Calculated properties

Calculations on GeSi5 (Pmn21, #31) with DFT-r2SCAN yield an a-axis length of 3.873 angstrom, a lattice parameter b of 11.63 angstrom and a lattice parameter c of 5.472 angstrom. Calculations on Zr2VNi3 (R-3m, #166) with DFT-r2SCAN yield an a-axis length of 5.037 angstrom and a lattice parameter c of 11.87 angstrom. Calculations on MoPO4F (C2/c, #15) with DFT-PBEsol (remark: doubtful: the cells may be in different spin or electronic states, so their differences needn't come from the stated change) yield an a-axis length of 7.418 angstrom, a lattice parameter b of 7.409 angstrom, a lattice parameter c of 7.468 angstrom and a ∠(a, c) of the conventional cell of 118.2 °. Calculations on silicon at the gallium position (Si_{Ga}) (site 1 of 4) in Ga4AlP3As2 (R3m, #160) (1 in every 16 substituted) with DFT-r2SCAN yield an a-axis length of 3.929 angstrom, a lattice parameter c of 47.63 angstrom, an avg. dopant–NN distance (4 neighbors) of 2.355 angstrom and a ΔV_atom/V_atom of -0.225 %. Calculations on WMo2CrC4 (Pmm2, #25) with DFT-PBEsol yield an a-axis length of 2.858 angstrom, a lattice parameter b of 5.530 angstrom, a lattice parameter c of 4.930 angstrom, a crystallographic density D_x of 10.14 g/cc, an avg. NN distance r_NN of 2.124 angstrom and an average bond length from W to its 6 closest atoms of 2.189 angstrom. With DFT-PBEsol, we obtain for AlB2-type CrB2 (P6/mmm, #191) an a-axis length of 2.956 angstrom, a lattice parameter c of 2.932 angstrom, a crystallographic density D_x of 5.511 g/cc, an avg. NN distance r_NN of 1.888 angstrom and a minimum nearest-neighbour distance of 1.707 angstrom. Experiment gives CrB2 (P6/mmm) a = 2.97, c = 3.07 Å (hexagonal) and a density of 5.16 g/cm³ (AlB2 type, X-ray density). With DFT-r2SCAN, we obtain for La2Ir3PtSn4 (P-4m2, #115) an a-axis length of 4.511 angstrom and a lattice parameter c of 10.87 angstrom. Calculations on ordered Mg0.8Cd0.2Te (Cm, #8) with DFT-r2SCAN yield an a-axis length of 7.941 angstrom, a lattice parameter b of 4.585 angstrom and a lattice parameter c of 18.87 angstrom. With DFT-r2SCAN, we obtain for In4P2AsSb (P-4m2) an a-axis length of 4.328 angstrom and a lattice parameter c of 12.22 angstrom. With DFT-HSE06, we obtain for RbAuBr4 (P21/c, #14) an a-axis length of 7.642 angstrom, a lattice parameter b of 6.347 angstrom, a lattice parameter c of 10.85 angstrom, a crystallographic density D_x of 4.511 g/cc, an avg. NN distance r_NN of 2.642 angstrom and a ∠(a, c) of the conventional cell of 122.6 °. When RbAuBr4 (phase not stated) is measured, the density is 4.92 g/cm³ (pycnometry). Calculations on Ta3Nb2Mo2P7 (P3m1, #156) with DFT-r2SCAN yield an a-axis length of 3.298 angstrom and a lattice parameter c of 22.95 angstrom. Calculations on Zn substituting for Si (site 1 of 2) in alpha-Si3N4 (P31c) (1 in 12) with DFT-r2SCAN yield an a-axis length of 7.827 angstrom, a lattice parameter c of 5.662 angstrom, an avg. dopant–NN distance (4 neighbors) of 1.922 angstrom and a ΔV_atom/V_atom of 2.625 %.